| Crystal | Space group | System | Method | Result | lab value |
|---|---|---|---|---|---|
| kotulskite (PdTe) | P63/mmc | - | DFT-r2SCAN | unit-cell parameter a 4.181 Å; length of lattice vector c 5.741 Å | a = 4.152, c = 5.67 Å (NiAs type) |
| IrGa2 | P-62m | Sn substituting for Ga (12-fold site), 1 in 18 | optB86b-vdW | density of electronic states g(E) within roughly 0.4 eV on either side of the Fermi level 0.315 states/eV per atom | - |